Computed values

| Compound | Method | net spin moment [μ_B/atom] |
|---|---|---|
| Ti2Ni-type Mg$_{2}$Pd | r²SCAN | 0.00 |